Calculated properties

Q: What does DFT (r2SCAN) give for TaTi3Mo2Pt2 (space group I4mm)?
A: The density of states within about 0.4 eV of the Fermi level is 0.626 states/eV per atom and the energy of mixing from Ti2MoPt and Ta2MoPt in the P4/mmm structure is -18.24 meV/atom.

Q: What does DFT (r2SCAN) give for Pd substituting for Pt in Ru4Pt (space group P63/mmc) (25% Pd)?
A: The density of states within about 0.4 eV of the Fermi level is 0.923 states/eV per atom.